Simulation summary

## 4H-SiC, Cl<sub>C</sub>-B<sub>C</sub> associate, 4H, q = -2, C1 defect symmetry
RPBE at r2SCAN's lattice results
average B–Si bond length over 4 bonds to the defect B: 1.897 Å